DFT results

## CaMn4O8 [R-3m], ε_biax = -0.5% in the (0001) plane
DFT (PBE) results
computed band gap Eg: 0.00 eV

## magnesium hafnate [I4/mcm]
SCAN results
computed band gap Eg: 2.67 eV

## HfTiNb2N4 [P2/m]
PET-OMat-S (machine-learned potential) results
B0: 278 GPa

## 2H-aluminum monophosphide, uniaxial ε_[1-100] = +2%, ε⊥ = 0
GW (G₀W₀@PBE) results
computed Eg^dir: 3.107 eV
observed: unstrained AlP (F-43m): smallest direct gap = 3.6 eV (298 K)

## Li2NbBiO6 [R-3]
RPBE results
computed band gap Eg: 1.29 eV

## ordered Zr0.5Ti0.5O2 [I-4m2], ε_biax = +1% in the (001) plane
DFT-LDA results
electron effective mass m*: 0.68 mₑ

## Ga6AsSb5 [Cm], strained +1.5% in shear between [001] and [010]
DFT-LDA results
strain energy per atom: 0.440 meV per atom
shear stress σs: 0.363 GPa

## BaSrMn2O5 [Pmc21], spins alternating (010) planes
DFT (PBE) results
mass per unit volume: 5.607 g cm⁻³
average nearest-neighbor distance ⟨dNN⟩: 2.085 Å